Calculated properties

Within HSE06-D3(BJ)//r²SCAN+rVV10, the reaction O-[C3H9Si]* + MoCl5 → O-MoCl4* + [C3H9Si]Cl at a full inhibitor layer of (dimethylamino)trimethylsilane (bound by SiMe3(NMe2) + H* → SiC3H9* + C2H7N; 2.5 per nm²), less one molecule per cell, on amorphous HfO2 with 6.7 OH per nm² (1.19 nm² cell) (remark: not checked against measurements; one patch of a glass that a learned potential made; other bonds change too) is found to have an energy of the transition state with respect to the separated reactants of -0.12 eV, a barrier height measured from the adsorbed state of 2.49 eV, a reaction energy to the adsorbed products, relative to the separated reactants of -2.48 eV and an E(separated products) − E(separated reactants) of -1.66 eV.
Mo (space group Im-3m) (under a constant hydrostatic pressure of 8 GPa, in tension along [111], other stresses relaxed, stress and strain counted from the hydrostatic state) was studied in DFT-r2SCAN, where its ρv² of the slowest elastic wave at 22.5% elongation equals 34.6 GPa.
H(i) in 4H-silicon carbide (4H structure, net charge +1) was studied in DFT-PBEsol (remark: rough, as an atom is too loosely held to be harmonic; rough, as it relaxed to another structure than r2SCAN's; that move may be an artifact of one k-point; rough, as its distortion may be an artifact of one k-point), where its on-site spring constant k_min of hydrogen in the most compliant direction equals 1.6 eV/Å², its middle eigenvalue of the on-site force-constant matrix of H equals 2.7 eV/Å² and its maximum principal value of the onsite force-constant tensor Φ_ii of the hydrogen atom equals 21.6 eV/Å².
the gas-phase formation of Al(CH3O)(CH3)Cl and CH4 from Al(CH3)2Cl and CH3OH by protonolysis was studied in ωB97M-V//ωB97X-D3(BJ), where its κ_Eckart (highest TS, 100 °C) equals 1, its κ_Eckart (highest TS, 200 °C) equals 1, its κ_Eckart (highest TS, 300 °C) equals 1 and its κ_Eckart (highest TS, 400 °C) equals 1.
The etch step (*O)3Si(OH) + HI(g) → (*O)3SiI + H2O(g) (HI replacing OH) on hydroxylated (101) surface of α-cristobalite SiO2 with 4.9 single silanol groups nm⁻² (cell area 1.63 nm²) was studied in ωB97M-V//r²SCAN+rVV10 with a CCSD(T) cluster correction (remark: not checked against measurements), where its E_ads of the reactant prior to reaction (more negative = stronger binding) equals -0.19 eV, its energy of reaction between the separated reactants and the separated products equals 0.51 eV, its energy of the adsorbed products relative to the separated reactants, before desorption equals -0.03 eV and its E_des of the gaseous product equals 0.54 eV.
the gas-phase dissociative ionization e⁻ + MnH(CO)2 → MnH(CO) + CO⁺ + 2 e⁻ was studied in PBE0-D3(BJ)//ωB97X-D3(BJ) (remark: not checked against measurements; a ground state's spin is unsure), where its 0 K thermochemical threshold energy equals 14.73 eV.
gaseous Mo(CO)5(N2) (name: pentacarbonyl(dinitrogen)molybdenum) was studied in binary-encounter-Bethe (BEB) theory on Hartree-Fock orbitals with an ωB97M-V threshold (remark: not checked against measurements; its ionization threshold is unsure; Hartree-Fock's electronic state may differ from DFT's), where its Maxwellian EII rate coefficient at kT_e = 2 eV equals 9e-16 m³/s, its Maxwellian EII rate coefficient at kT_e = 3 eV equals 5.1e-15 m³/s, its Maxwellian EII rate coefficient at kT_e = 5 eV equals 2.6e-14 m³/s and its Maxwellian EII rate coefficient at kT_e = 10 eV equals 1.2e-13 m³/s.
one S atom on free-standing pristine monolayer 1H-WS2 was studied in HSE06-D3(BJ) on r²SCAN+rVV10 geometries (remark: barely checked against measurements), where its adsorption energy at the most favorable site (isolated-atom reference, positive if exothermic) equals 1.93 eV.
the F_O defect in a-In-Ga-O (In/Ga = 1/5) (O site originally coordinated by three Ga atoms at 1.85, 1.85 and 1.89 Å) was studied in DD-PBE0 (remark: a learned potential made the glass; not checked against measurements; one site in one model), where its ΔE_rxn of O vacancy filling (½F2 reference, charge 0 → +1, E_F = E_C, negative when favored) equals -3.65 eV and its ΔE_rxn of O vacancy filling (½F2 reference, charge +2 → +1, E_F = E_C, negative when favored) equals -5.35 eV.
Within rev-vdW-DF2, Al(dmap)(CH3)2 adsorbed on Al-terminated θ-CuAl2(001) precovered with 10.9 O per nm² (1.83 nm² cell, dmap: 1-dimethylamino-2-propoxide) (remark: the surface itself rearranges; the layer rearranges into a lower form than its reference) is found to have a shortest adsorbate-surface Al-Al bond length of 2.77 Å, a shortest O-Al distance (adsorbate O, surface Al) of 1.85 Å, a shortest N-Al distance (adsorbate N, surface Al) of 2.02 Å, an Al–C bond distance in the adsorbate of 1.97 Å, an internal C-C bond length of the adsorbate of 1.53 Å and an Al–O bond distance in the adsorbate of 1.91 Å.
An O atom (bonded to 3 Ga; 3.40 Å from the defect) at interstitial H (charge -1; as H on metal; nearest metals Ga at 1.6 Å, Zn at 2.5 Å, Zn at 2.8 Å, Ga at 3.1 Å and Ga at 3.2 Å) in a-InGaZnO4 model prepared by cooling at 270 K/ps was studied in HSE06 on r²SCAN geometries (remark: such values missed their lab check; a learned potential made the glass; usually not the lowest form at this charge), where its C_Q (e²qQ/h) of ¹⁷O equals 6.62 MHz.
Within HSE06 (partly with r²SCAN force constants) + T-matrix and Boltzmann transport, Te(As) in indium(III) arsenide (defect charge +1, carrier-phonon scattering not included) (remark: the same calculation in r2SCAN missed its lab check on dopants that give free carriers; the defect's scattering is probably a little low) is found to have a number density of defects degrading the 300 K lattice thermal conductivity by 10% of 2.1e+19 cm⁻³ and a number density of defects degrading the 300 K lattice thermal conductivity by 50% of 4.3e+20 cm⁻³.
CH3CH2I* on Rh(111) was studied in detailed balance with unit sticking on rev-vdW-DF2 (remark: this method missed its lab check on binding energies), where its log10 of the desorption rate constant in s⁻¹ at 200 °C equals 2.5, its log10 of the desorption rate constant in s⁻¹ at 300 °C equals 4.8 and its log10 of the desorption rate constant in s⁻¹ at 400 °C equals 6.5.
Within DFT-HSE06, Al(i) in silicon (remark: a charge may not be stable; a lower state may be missing; this method missed its lab check) is found to have a (+2/+1) charge transition level above the VBM of 0.20 eV and a (+2/+1) charge transition level below the CBM of 0.94 eV. Experimentally, Si (Fd-3m) has a defect level above the valence band of 0.17 eV (for Al, interstitial Al, tetrahedral site, double donor (+/++), approximate, DLTS and EPR).
Ru(i) in trigonal LN was studied in r²SCAN with HSE06 band edges (remark: a lower state may be missing; less sure for a partly filled d or f shell; an unsure finite-size correction; the host's gap is unsure; the guest may have taken a host atom's site), where its (+5/+4) charge transition level above the VBM equals 2.15 eV and its (+5/+4) charge transition level below the CBM equals 2.88 eV.
An O atom (bonded to 3 In; 2.99 Å from the defect) at an O vacancy holding one H (charge -1; as H on metal; the missing O was bonded to 1 Ga and 2 Zn; nearest metals Zn at 2.0 Å, Zn at 2.0 Å, Ga at 2.1 Å, In at 2.6 Å and Ga at 3.3 Å) in amorphous In-Ga-Zn oxide (In:Ga:Zn = 5:1:3) was studied in DFT-r2SCAN (remark: such values missed their lab check; a learned potential made the glass; metals trap two of the electrons, and in HSE06 such forms are almost never as stable as charge +1), where its C_Q (e²qQ/h) of ¹⁷O equals 5.53 MHz and its electric-field-gradient (EFG) asymmetry η equals 0.10.
the gas-phase reaction BH2I → BH + HI was studied in ωB97M(2)//PBE0-D3(BJ) (remark: not checked against measurements; the saddle lies below the separated products), where its single-step barrier height in enthalpy at 298 K equals 412.3 kJ/mol.
GePd2Y (space group Pnma, No. 62) (r²SCAN geometry, cell setting with c < b < a) was studied in r²SCAN + SOC, where its ballistic conductance per unit area across the (001) plane equals 0.177 ×10¹⁵ S/m², its ballistic conductance per unit area across the (100) plane equals 0.219 ×10¹⁵ S/m², its ballistic conductance per unit area across the (010) plane equals 0.290 ×10¹⁵ S/m², its ballistic conductance per unit area across the (110) plane equals 0.247 ×10¹⁵ S/m², its ballistic conductance per unit area across the (101) plane equals 0.198 ×10¹⁵ S/m² and its ballistic conductance per unit area across the (011) plane equals 0.223 ×10¹⁵ S/m².
gaseous Mn(allyl)2⁻ (quintet, anion of: bis(allyl)manganese) was studied in B2GP-PLYP-D3(BJ)//ωB97X-D3(BJ) (remark: the triplet is spin-contaminated, so the true gap may differ much; a ground state's spin is unsure), where its triplet energy relative to the quintet (without ZPE) equals 0.25 eV.
O(i) migration in aluminum (path: the lowest for long-range travel) was studied in RPBE (remark: the same calculation in PBEsol missed its lab check), where its migration volume ΔV_m = ∂E_m/∂P equals 2.6 Å^3, its strain derivative of the migration barrier for biaxial strain in the (111) plane (tensile positive), minimum over orientations equals -22 meV/%, its strain derivative of the migration barrier for biaxial strain in the (111) plane (tensile positive), maximum over orientations equals -4 meV/%, its (∂E_m/∂ε)_min over orientations, uniaxial stress along [100], tension positive equals -18 meV/% and its maximum strain derivative of the migration barrier over orientations, uniaxial stress along [100] (tensile strain positive) equals 26 meV/%.
Within rev-vdW-DF2, CH3CCH2 adsorbed on Co/Si-terminated CoSi(100) (remark: this method missed its lab check) is found to have a formation energy relative to CH4(g) and H2(g) of 1.91 eV.
An O atom (of a hydroxyl; neighbours Ga at 1.85 Å (which has 4 O), In at 2.22 Å (6 O); H at 0.969 Å; 0.97 Å from the defect) at interstitial H (charge +1; as a hydroxyl; nearest metals Ga at 2.5 Å, In at 2.7 Å, Ga at 2.8 Å, In at 3.1 Å and Ga at 3.2 Å) in amorphous In-Ga-Zn oxide (In:Ga:Zn = 1:4:1) was studied in HSE06 on r²SCAN geometries (remark: such values missed their lab check; a learned potential made the glass; the sign means little, as η is near 1), where its C_Q (e²qQ/h) of ¹⁷O equals 7.28 MHz and its electric-field-gradient (EFG) asymmetry η equals 0.86.
the gas-phase reaction Si(CH3)3(OCH3) + SiF(OH)(OSiH3)2 → Si(CH3)3(OSiF(OSiH3)2) + CH3OH (second reactant: a molecular model of a silanol beside a fluoride; surface modeled: silica) was studied in r²SCAN-D4//ωB97X-D3(BJ) (remark: not checked against measurements), where its reaction enthalpy ΔH_r (298 K) equals -23.8 kJ/mol.
a (001)-oriented ferroelectric BaTiO3 film (P4mm) sandwiched between short-circuited iridium-terminated IrAl(001) electrodes (16 cation planes thick, ending in TiO2 below and BaO above, CsCl-type IrAl strained to fit the film, abrupt single-domain model) was studied in RPBE on r²SCAN+rVV10 geometries (remark: not checked against measurements; the electrode is strained by up to 6.2%; a band edge may be pinned at the Fermi level; carriers spilled into the film in r2SCAN+rVV10, so barriers and fields reflect a pinned band edge, not the interface; such voltages were far off in lab checks, mostly with the wrong sign), where its internal bias voltage at zero displacement field (top minus bottom electron barrier height) equals 0.12 V.